## crystal of WS2 grown at anion share 0 and a temperature of 900 °C, with niobium doping of 10^18.4 per cm³
r²SCAN results
remark: an upper limit
log10 of the compensating charge per cm³: 12

## crystal of Cu2O grown at anion share 1 and a temperature of 670 °C, with sodium doping of 10^17.5 per cm³
HSE06 defect energies in mass-action equilibrium results
remark: an upper limit
log10 of the compensating charge per cm³: 12